Computed values

N$_2$VZr (No. 156), ε$_{biax}$ = +2% in the (0001) plane / DFT (r2SCAN) / density of states within about 0.4 eV of the Fermi level 0.586 states/eV per atom / mean in-plane stress, positive in tension 8.214 GPa